crystal  space group  functional  electron band mass [m_0]
Fr2Na3H5  C2/m  DFT-r2SCAN  0.55
nickel niobate  P321  r²SCAN+U  2.50
manganese orthosilicate olivine  -  r²SCAN+U  0.44
RbTlCl$_2$  P4/mmm  r²SCAN+rVV10  0.30
Li$_2$Ba$_2$NpS$_5$  C2/m  DFT-r2SCAN  9.10
Sb$_6$O$_{13}$  Imm2  DFT-r2SCAN  0.50
C$_{12}$H$_{10}$Cl$_2$N$_2$O$_4$Pd  P$\bar{1}$  r²SCAN+rVV10  2.90
BaLu2PdO5  P4/mbm  DFT-r2SCAN  2.70
Ra$_2$CuCl$_6$  P2$_1$/c  r²SCAN+rVV10  33.00
Ca$_2$MnSbO$_6$  P$\bar{1}$  r²SCAN+U  1.90
Hg$_2$As$_3$Br  C2/c  r²SCAN+rVV10  0.37
KCaRuCl$_6$  P$\bar{3}$1c  r²SCAN+rVV10  34.00